DFT results

Q: What does DFT-PBEsol give for polar orthorhombic (space group No. 29) ZrO<sub>2</sub> co-substituted with Al (6.25% of cation sites) and Ge (3.12% of cation sites) plus compensating O-site vacancies (1.56% of O sites) (stress-free, one quasi-random Zr29Al2GeO63 cell, single domain, axis 1 the long one and 3 along the polarization as counted from fluorite) (remark: not checked against measurements; the polar phase is strongly distorted)?
A: The 33 component of the piezoelectric stress tensor e is -1.61 C m⁻², the 31 component of the piezoelectric stress tensor e is -1.44 C m⁻², the 32 component of the piezoelectric stress tensor e is -2.15 C m⁻², the 15 component of the piezoelectric stress tensor e is -0.25 C m⁻² and the 24 component of the piezoelectric stress tensor e is 1.09 C m⁻².

Q: What does r²SCAN+rVV10 give for polar orthorhombic (Pca21) ZrO<sub>2</sub> with Gd on 12.5% of the cation sites and F on 6.25% of the anion sites (stress-free, one quasi-random Zr28Gd4O60F4 cell, single domain, axis 1 the long one and 3 along the polarization as counted from fluorite) (remark: not checked against measurements)?
A: The 33 component of the piezoelectric stress tensor e is -1.43 C m⁻², the 31 component of the piezoelectric stress tensor e is -1.34 C m⁻², the 32 component of the piezoelectric stress tensor e is -1.49 C m⁻², the 15 component of the piezoelectric stress tensor e is -0.18 C m⁻² and the 24 component of the piezoelectric stress tensor e is 0.67 C m⁻².